DFT results

Within r2SCAN molecular dynamics, one impact of a neutral 25 eV Br atom on clean (-111) surface of monoclinic HfO2 (0° incidence, aim 0.1 Å from the highest Hf atom, line of flight 1.69 Å from O at 0 Å and 0.10 Å from Hf at −0.9 Å relative to the top, T_slab = 0 K) (remark: not checked against measurements; one trajectory, not a mean) is found to have an exit angle of the reflected Br (from the normal) of 14 degrees and a scattering angle of the reflected Br (from its incident direction) of 166 degrees.